## TiIr (P4/mmm), (001) surface, ending in half a plane of Ti over Ir
DFT-r2SCAN results
vacuum work function: 2.62 eV